clean NiSi(010) surface (indexed in Pnma with b as the shortest axis), surface Ni atom (bonded to 4 Si, and to Cl of the adsorbate; 0.2 Å above the adsorbate-free surface's top heavy atom) beside intact adsorbed SiMe3Cl, surface coverage 0.89 nm⁻² | PBEsol ΔSCF on r²SCAN+rVV10 geometries (remark: its lab check passed, but had no case like this; the thin slab distorts; the surface is metastable, as it has a lower form; its calibration, in a metal, may not carry over; at best metastable, as a reacted form is lower) | BE(Ni 2p3/2) relative to the Fermi edge with single-line experimental calibration 852.82 eV